Crystal; Symmetry; Functional; Volume per atom [Å³ per atom]
MgAg2GeSe4; I-42m; GGA-PBEsol; 25.3